Compound	Symmetry	Theory	Remark	Magnetic moment [μ_B/atom]
Zn3Pt4Li	Pmmm	DFT-r2SCAN	-	0.00
MnMg4O5	I4/m	r2SCAN+U	-	0.00
Ga2Zn2CuV	C2/m	DFT-r2SCAN	-	0.38
AgBa2IO6	R-3	HSEsol	-	0.00
Co3Fe3Hf2B4	P6/mmm	DFT-r2SCAN	-	0.00
Ru2NiCaB2	Cmmm	DFT-r2SCAN	-	0.00
Mn2HgCs3Br9	R3m	r2SCAN+U+rVV10	-	0.00
Cu5Ge2S7	C2	DFT-PBE	-	0.00
Ga2PbTe4	I422	DFT-r2SCAN	-	0.00
Na2PtH4	P4/mmm	DFT-HSE06	-	0.00
NbHTe2	P63/mmc	r2SCAN+rVV10	-	0.00
B2 TaRu	Pm-3m	DFT-PBEsol	-	0.00
BC6	R-3	DFT-r2SCAN	-	0.00
HgEr	Pm-3m	DFT-PBE	4f moments left out	0.00
HfGa2S4	P63/mmc	r2SCAN+rVV10	-	0.00
C3H3N3	R-3c	r2SCAN+rVV10	-	0.00
NaGeBr3	Cmc21	r2SCAN+rVV10	-	0.00
C2HO2NS2	P21/c	r2SCAN+D4	-	0.00
ReAgKCl6	P42/mmc	DFT-r2SCAN	-	0.00
Mo3V2Li5O10	P1	r2SCAN+U+rVV10	-	0.00
AuSb2	Pa-3	DFT-r2SCAN	-	0.00
AlTi3B2	Pmmm	DFT-r2SCAN	-	0.00
NaMnGe	P63/mmc	DFT-r2SCAN	-	1.35
Pt7Lu4Ge6	Im-3m	DFT-r2SCAN	-	0.00
AgAuF4	I4/mcm	DFT-r2SCAN	-	0.00
LiLaC2N4	P21/m	DFT-r2SCAN	-	0.00
V3TiCrN5	Amm2	DFT-PBE	-	0.00
Li7O2N	P63/mmc	DFT-r2SCAN	-	0.00
RbSnI3 (rubidium tin triiodide)	Pm-3m	r2SCAN+rVV10	-	0.00
CsCdI3 (caesium cadmium triiodide)	Pnma	r2SCAN+rVV10	-	0.00
Na2LiSb	F-43m	DFT-HSE06	-	0.00
Ga4Na	I4/mmm	DFT-r2SCAN	-	0.00